Simulation summary

At the r2SCAN meta-GGA level, InZn2Ti2 (space group No. 139) shows a density of 6.82 g/cm³, an energy above competing phases of 41 meV/atom, a cohesive energy of 3.18 eV/atom and a states at Fermi level of 0.24 per eV per atom.
According to r2SCAN+rVV10, BaSiO3 (space group No. 62) has a density of 4.50 g/cm³, an energy above competing phases of 14 meV/atom and a cohesive energy of 6.39 eV/atom. Experiment gives BaSiO3 (orthorhombic, P212121) a density of 4.399 g/cm³ (298 K).
According to r2SCAN meta-GGA, Pd (space group No. 225) (no spin) has a density of 11.84 g/cm³, a cohesive energy of 4.09 eV/atom and a states at Fermi level of 2.314 per eV per atom. Experiment gives Pd (Fm-3m) a cohesive energy of 93 kcal/mol (heat of atomization). Experiment gives Pd (cubic, Fm-3m) a density of 12.02 g/cm³ (293 K).
At the r2SCAN+rVV10 level, LiNa3S4 (space group No. 187) shows a density of 2.07 g/cm³, an energy above competing phases of 35 meV/atom and a cohesive energy of 3.18 eV/atom.
At the r2SCAN meta-GGA level, HfZrO4 (space group P21/c) shows a density of 7.27 g/cm³, an energy above competing phases of 52 meV/atom and a cohesive energy of 7.62 eV/atom.
At the r2SCAN meta-GGA level, Ti5NbC5 (space group Cm) shows a density of 5.24 g/cm³, an energy above competing phases of -18 meV/atom, a cohesive energy of 7.13 eV/atom and a states at Fermi level of 0.31 per eV per atom.
At the r2SCAN meta-GGA level, MnYGe2 (space group No. 55) shows a density of 6.31 g/cm³, an energy above competing phases of 32 meV/atom, a cohesive energy of 4.37 eV/atom and a states at Fermi level of 0.37 per eV per atom.
At the r2SCAN meta-GGA level, AlZnY (space group No. 194) shows a density of 4.85 g/cm³, an energy above competing phases of 9 meV/atom and a states at Fermi level of 0.55 per eV per atom.
According to r2SCAN meta-GGA, Y4AsS3 (space group R-3m) has a density of 4.97 g/cm³, an energy above competing phases of 9 meV/atom, a cohesive energy of 5.69 eV/atom and a states at Fermi level of 0.40 per eV per atom.
At the DFT (PBEsol) level, Zr3HfC2 (space group No. 164) shows a density of 7.91 g/cm³, an energy above competing phases of 63 meV/atom and a states at Fermi level of 0.59 per eV per atom.
According to r2SCAN+rVV10, AsP (space group No. 160) has a density of 3.24 g/cm³, an energy above competing phases of 100 meV/atom and a cohesive energy of 3.20 eV/atom.
At the r2SCAN meta-GGA level, Al2CS (space group R-3m) shows a density of 2.56 g/cm³, an energy above competing phases of -31 meV/atom and a cohesive energy of 5.16 eV/atom.